| compound | symmetry | system | functional | remark | result |
|---|---|---|---|---|---|
| Ru (ruthenium metal) | #194 | manganese at a substitutional site, supercell size: 96 sites | r²SCAN | - | Bader charge on Mn 0.69 e; shortest Mn-Ru interatomic distance 2.65 angstrom; distance of the manganese atom from its nominal lattice position 0.00 angstrom; nearest-neighbour coordination of manganese 12; trace of the relaxation volume tensor -0.3 Å3; minimum eigenvalue of the force-dipole tensor -1.1 eV |
| Ga2O3 in the amorphous phase | - | O atom (neighbours Ga at 1.91 Å (which has 4 O), Ga at 1.93 Å (5 O), Ga at 2.24 Å (5 O), Ga at 2.27 Å (5 O); 1.55 Å from the defect) at an O vacancy (charge +2; the missing O was bonded to 3 Ga; nearest metals Ga at 1.7 Å, Ga at 2.0 Å, Ga at 2.8 Å, Ga at 3.3 Å and Ga at 3.3 Å), 1 eV broadening, energies calibrated against the measured ZnO peak | r²SCAN with half a core hole | not checked against measurements; a learned potential made the glass; includes a lasting rearrangement of the glass | O K-edge absorption intensity at the top of peak 1 of 2 (as a cross section) 1.46 Mb; σ_abs at O K-edge peak 2 of 2 1.24 Mb |
| gaseous BMe2(OH) | - | name: hydroxydimethylborane | binary-encounter-Bethe (BEB) theory on G0W0 levels//ωB97X-D3(BJ) | not checked against measurements | E(σ_max) for electron-impact ionization 78 eV |
| α-quartz silicon dioxide | - | complex of a tin-for-silicon substitution and a zirconium-for-silicon substitution, most favourable atomic arrangement for each defect charge | HSE | the pair may not be bound; not checked against measurements | ΔE^f (q = 0, hydrostatic, ΔV/V_0 = -1.5%) 111 meV; ΔE^f (q = 0, hydrostatic, ΔV/V_0 = +1.5%) -102 meV; change in defect formation energy at -2% biaxial strain in the (001) plane for charge state 0 290 meV; change in defect formation energy at +2% biaxial strain in the (001) plane for charge state 0 -268 meV; strain-induced shift in formation energy for the lowest-energy defect orientation, uniaxial stress along [100], -1% strain, q = 0 32 meV; strain-induced shift in formation energy for the lowest-energy defect orientation, uniaxial stress along [100], +1% strain, q = 0 -100 meV |
| an interstitial N2 molecule in amorphous In-Ga-Zn oxide (In:Ga:Zn = 5:1:6) | - | at a site beside a void where it rests at charge 0 as an N2 molecule, with N bonded to no metal, and N bonded to no metal, Fermi level at the conduction band minimum, against N2 gas | HSE06 (relaxed in HSE06) | a learned potential made the glass; not checked against measurements; without dispersion; one site in one model; includes a lasting rearrangement of the glass | E_form, charge state 0 1.34 eV |
| solid In(iPr-guan)2Cl | - | molecular solid, space group: P21/c, formula units per primitive cell: 4, packing: hypothetical, from the Al analog | rev-vdW-DF2 | - | mean distance between bonded indium and chlorine atoms 2.447 angstrom; mean distance between bonded indium and nitrogen atoms 2.224 angstrom; intermolecular d_min(Cl···H) 2.51 angstrom; nearest H–H distance between neighbouring molecules 2.17 angstrom; intermolecular d_min(C···H) 2.86 angstrom; intermolecular d_min(In···C) 4.25 angstrom |
| α-Al2O3 | R-3c | interstitial Fe, in its lowest form at each charge | r²SCAN | the supercell may bias an open shell's anisotropy; not checked against measurements | biaxial strain coefficient of the formation energy ((001) plane, tensile strain positive) in charge state +3, Fermi energy at the valence-band maximum 70 meV/%; formation energy strain slope, uniaxial tension ∥ [100], q = +3, E_F − E_VBM = 0 25 meV/% |
| Mo-doped rutile GeO2 (P42/mnm) with 4.17% of the Ge sites substituted (1.5×10²¹ cm⁻³) | - | periodic neutral impurities, r2SCAN lattice of the undoped host, spin-orbit coupling neglected | HSE06 on r²SCAN geometries | not checked against measurements | calculated band gap E_g of the undoped host 3.720 eV |
| a-InGaZnO (In:Ga:Zn = 2:1:3) | - | In atom (neighbours O at 2.10, 2.11, 2.15, 2.27 and 2.41 Å; H at 1.90 Å; nearest metal In at 3.17 Å; 1.9 Å from the defect) at an O vacancy holding one H (charge -1; as H on metal; the missing O was bonded to 2 In and 2 Zn; nearest metals In at 2.2 Å, In at 2.3 Å, Zn at 2.4 Å, Ga at 2.9 Å and Zn at 3.0 Å) | HSE06 on r²SCAN geometries | such values missed their lab check, which had only other elements; a learned potential made the glass; it may ionize in a larger cell; metals trap two of the electrons, and in HSE06 such forms are almost never as stable as charge +1; the sign means little, as η is near 1 | C_Q (e²qQ/h) of ¹¹⁵In -155 MHz; electric-field-gradient (EFG) asymmetry η 0.93 |
| RuSi (ruthenium monosilicide) | #221 | interstitial nickel | optB86b-vdW on r²SCAN geometries | not checked against measurements | E_sol(Ni) vs. bulk Ni 5.23 eV |
| gaseous CClBr | - | name: bromochloromethylene | binary-encounter-Bethe (BEB) theory on Hartree-Fock orbitals with an ωB97M-V threshold | this method missed its lab check | peak total electron-impact ionisation cross-section 8.67 Å² |
| Si–N bond cleavage by F⁻ in the silicon nitride cluster model SiF3-NHSiH3 in aqueous solution | - | 6 extra explicit H2O, [etchant] = 1 M, associative pathway | ωB97M-V/C-PCM//B3LYP-D4 | this method missed its lab check | Gibbs free energy of the reactant complex relative to the separated reactants at 25 °C 22.8 kJ/mol; Gibbs free energy change at 25 °C from the separated reactants to transition state 1 (Si-F bond-forming step) 28.6 kJ/mol; G_rel of the 1st intermediate (adduct, T = 25 °C, referenced to separated reactants) -34.5 kJ/mol; Gibbs energy at 25 °C of the second transition state, where the silicon–oxygen bond forms, referenced to infinitely separated reactants -8.4 kJ/mol; second-intermediate free energy referenced to the free reactants (adduct, 25 °C) -10.0 kJ/mol; free energy of the H-transfer transition state TS3 relative to the isolated reactants at 25 °C -0.4 kJ/mol |
| reaction Cu(P(CH3)3)(acac)* + H* → Cu(P(CH3)3)* + Hacac* on Al/Cu-terminated η2-CuAl(001) (axes b < c < a) | - | Hacac: acetylacetone (enol), acac: acetylacetonate | optB88-vdW//rev-vdW-DF2 | the same calculation in rev-vdW-DF2 missed its lab check; the path's real top is probably higher; only an estimate, as no saddle converged | activation barrier from reactants adsorbed at infinite separation 1.63 eV |
| monoclinic hafnia | - | osmium-for-hafnium substitution, charge -3, spin 1/2, about C1 symmetry, nucleus: O with 2 Hf at 2.02 to 2.13 Å and 1 Os at 2.09 Å, 2.09 Å from the atom with the most spin | HSE | this charge is never the stable one | Fermi contact hyperfine coupling a_iso of ¹⁷O 2.39 MHz; ¹⁷O dipolar hyperfine coupling T (A∥ = a_iso + 2T) -1.15 MHz; ¹⁷O quadrupole coupling constant -2.57 MHz; EFG asymmetry (V_xx − V_yy)/V_zz 0.35; Voronoi spin population of the atom 0.011 electrons; p contribution to the site's PAW-sphere spin magnetisation 0.001 electrons |
| diffusion of S along the boundary of a Σ7 (321)[-111] symmetric tilt bicrystal of fcc Cu | - | - | RPBE | the same calculation in r2SCAN missed its lab check; may depend on the cell's width | migration activation energy E_m of interstitial(cy) S parallel to [-111] 0.79 eV; migration activation energy E_m of interstitial(cy) S parallel to [1-45] 0.79 eV |
| InGaZnO4 (amorphous, 6.9 surface OH per nm²) | - | Zn atom (bonded to 3 O of the surface) of the adsorbed product of the step O-H* + O-ZnEt* → (O)2Zn* + C2H6 (earlier: ZnEt2 binds at O-H and loses Et as C2H6), areal coverage of 0.86 per square nanometer | r²SCAN ΔSCF on r²SCAN+rVV10 geometries | its lab check passed, but had no case like this; one small patch, and a learned potential made the glass; the surface is metastable, as it has a lower form; its calibration, in a metal, may not carry over; the product may have lower forms | Zn 2p3/2 binding energy (referenced to the vacuum level of the adsorbate-free surface, calibrated to one measured line) 1027.26 eV |
| zinc-blende InSb | F-43m | Ba on In's site, with the pure elements as reservoirs | rev-vdW-DF2 with HSE06 band edges | an unsure finite-size correction; not converged with the cell's size; not checked against measurements | defect formation energy at mid-gap -0.17 eV; most stable charge state with the Fermi level at midgap 1 e |
| O interstitial at the coincidence-site interface between θ-CuAl2(001) (Al-terminated) and WC-type TaN(0001) (N-terminated) | - | 1 solute per 1.08 nm², 3:15 surface unit cell match, twist angle 15°, TaN strain 0.1% and -3.7% | r²SCAN | this method missed its lab check; an idealized interface, with no sites tried inside the TaN; the fracture surfaces are metastable; the host has moments that may be an artifact; the conductor would break within itself first | solute-induced change in the work of separation per solute atom in the Rice-Wang model, solute on the CuAl2 side after fracture (negative = embrittling) 0.11 eV; change in work of separation per unit area, solute on the CuAl2 fracture surface 0.02 J m-2 |
| a shorted capacitor of wurtzite Ga0.67Sc0.33N (0001) between Rh(111) electrodes | - | 8 cation planes thick, ordered alloy with zigzag chains of the rarer cation, fcc Rh strained to fit the film, abrupt single-domain model, at the interface that the polarization points away from | r²SCAN+rVV10 | not checked against measurements | film–electrode spacing, measured from the outermost cations to the first electrode plane 2.55 angstrom; intralayer buckling of the electrode's 1st layer 0.32 angstrom; Bader charge summed over the near half of the electrode, per interface area 1.82 e/nm²; ⟨q_Bader⟩ of the film's outermost N atoms -1.47 e; largest outward offset of the film's N from its terminal cation layer 0.77 angstrom |
| 2H-MoS2 | P63/mmc | O on S's site next to O on S's site, 2H polytype, at the measured lattice, charge 0, D3h symmetry | GGA-PBEsol | - | d_avg(O–Mo) for the second of two defect O atoms (3 Mo neighbors) 2.059 angstrom; mean O–Mo distance (one O of the defect pair to 3 Mo neighbours) 2.059 angstrom |
| polar orthorhombic (Pca21) HfO2 with In on 6.25% of the cation sites and compensating vacancies on 1.56% of the O sites | - | (001) film at -2% biaxial strain, one quasi-random Hf30In2O63 cell, uniform polarization reversal with oxygen crossing the cation planes, through Pbcm | r²SCAN | the same calculation in r2SCAN+rVV10 missed its lab check; real films switch at far lower fields | intrinsic coercive field from the maximum slope of the switching path, forward 23.2 MV/cm; intrinsic switching field from the maximum slope of the energy path, backward 22.0 MV/cm |
| an O vacancy near the interface of Si4O5N2 on Si(001) | - | 1.9 Å into the amorphous Si4O5N2 from interface 1, total charge 0, reaction: Si-Si + HF → Si-F + H-Si | RPBE | one path at one site in one model; not checked against measurements | activation energy of the forward reaction 0.56 eV; back-reaction barrier, E_b,rev 2.05 eV; energy of reaction (final minus initial state) -1.50 eV |
| an extra Al atom in amorphous Ge2As3Se5 | - | charge +1, mean over cells | DD-PBE0 on r²SCAN geometries | not checked against measurements; a learned potential made the glass; a saddle is unconfirmed; the guest binds to a flaw of the glass in some cells; a lower path may be missing | migration barrier over 10 Å from the lowest-energy site 2.66 eV |
| Ni(tmeda) adsorbed on Al-terminated NiAl(100) | - | tmeda: tetramethylethylenediamine | optB88-vdW//rev-vdW-DF2 | the same calculation in rev-vdW-DF2 missed its lab check | formation energy referenced to solid Ni and gas-phase CH4, NH3 and H2 3.37 eV |
| hydroxylated wurtzite ZnO(10-10) (OH_t 3.0 nm⁻², OH_br 3.0 nm⁻², H2O 3.0 nm⁻²) | - | F atom (in F6Mo; bonded to Mo, and to Zn of the surface; one of 3 alike) of reacted MoF6 (turned into F6MoO (with O from the slab, on Zn)), areal coverage of 0.75 per square nanometer | PBEsol ΔSCF on r²SCAN+rVV10 geometries | not checked against measurements; other products may be lower | F 1s binding energy minus that of F bonded to Mo in gaseous MoF6 -4.21 eV |
| Al (aluminum) | #225 | randomly distributed substitutional Mg on Al sites, 12.0 defects per 100 lattice sites, static lattice, directionally averaged | PBEsol + Kubo-Greenwood | - | residual resistivity ρ_0 4.4 micro-ohm cm; concentration-normalised residual resistivity of the defects 0.37 μΩ cm per % of sites |
| a-InGaZnO (In:Ga:Zn = 3:1:2) | - | In atom (with a share of the trapped electrons; neighbours O at 2.09, 2.14 and 2.19 Å; nearest metal Ga at 3.04 Å; 4.76 Å from the defect) at an O vacancy holding one H (charge -1; as H on metal; the missing O was bonded to 1 In and 2 Zn; nearest metals Zn at 1.8 Å, Zn at 2.0 Å, In at 2.1 Å, In at 3.3 Å and Ga at 3.4 Å) | LAK ΔSCF on r²SCAN geometries | not checked against measurements; a learned potential made the glass; it may ionize in a larger cell; metals trap two of the electrons, and in HSE06 such forms are almost never as stable as charge +1; without the cell's charged background, about 0.2 eV higher per unit of positive charge | ΔE_B(In 3d) with respect to the pristine-film In average -0.83 eV |
| orthorhombic-phase Hf0.5Zr0.5O2 with TiN(111) top and bottom electrodes and 5.6 O atoms added per nm² | - | added Cl atom (bonded to 6 Ti at 2.33 to 2.49 Å; 0.9 Å into the electrode from the electrode's outer plane that the polarization points towards) at Cl on N's site (0.9 Å into the electrode from the electrode's outer plane that the polarization points towards) in a stack | r²SCAN ΔSCF | atoms' shifts narrowly missed their lab check; one small model of the interface; the oxide has a head-to-head domain wall | Fermi-level-referenced Cl 2p3/2 binding energy (calibrated with one measured line) 201.67 eV |
| monoclinic zirconium dioxide | - | complex of a nitrogen-for-oxygen substitution and an yttrium-for-zirconium substitution, charge +1, spin 1/2, on the O site with 3 Zr at a mean 2.09 Å, about C1 symmetry, nucleus: Zr with 7 O at 2.07 to 2.32 Å, 3.19 Å from the atom with the most spin | HSE | the isotropic part is numerically unsure by about 3 MHz; the isotropic part lacks core polarization | ⁹¹Zr isotropic hyperfine coupling constant -13.0 MHz |
| MoF5* dissociation to MoF4* and F* on Mo/Si-terminated t-MoSi2(110) | - | - | harmonic transition-state theory on RPBE//rev-vdW-DF2 | it probably has a faster way to split | log10 k_fwd (s⁻¹) at 200 °C 9.6; log10 k_fwd (s⁻¹) at 300 °C 10.3; log10 k_fwd (s⁻¹) at 400 °C 10.8; log10 of the reverse rate constant in s⁻¹ at 300 °C, per site at unit coverages 4.1; base-10 logarithm of the reactive sticking coefficient at 300 °C 0.0 |
| TaSi2 (tantalum disilicide) | #180 | freestanding 0.37 nm (10-10) film, 5 atomic planes, both surfaces truncated at the Si plane 0.66 Å above the next Si plane, current in the [0001] direction at 300 K | PBEsol on rescaled r²SCAN geometries | not checked against measurements | Sharvin conductance per unit width with E_F shifted by -0.2 eV 2.16 G₀/nm; Sharvin conductance per unit width with E_F shifted by -0.1 eV 2.00 G₀/nm; Sharvin conductance per unit width with E_F shifted by +0.1 eV 2.10 G₀/nm; Sharvin conductance per unit width with E_F shifted by +0.2 eV 1.95 G₀/nm |
| rhombohedral LAO | #167 | cobalt-for-aluminum substitution, charge 0, atom: O with 1 Al at 1.92 Å, 1 Co at 1.92 Å and 4 La at 2.48 to 2.87 Å, 1.9 Å from the defect | r²SCAN | - | net Bader charge on O in the ground state -1.37 e; shift in the QTAIM atomic charge of O from its value in the defect-free crystal 0.18 e |